Simulation summary

DFT-PBE gives tetragonal CoPt [I41/amd, #141] a density of 15.58 g cm⁻³, an energy relative to competing phases of 29 meV per atom, an E_coh of 5.34 eV atom⁻¹ and a density of states at the Fermi level of 1.21 per eV per atom. Measurements on CoPt (P4/mmm) find a density of 15.5 g/cm³ (permanent magnet grade).
DFT-PBE gives orthorhombic NaBaBi [Pnma, #62] a calculated minimum vertical gap between the valence and conduction bands of 0.50 eV.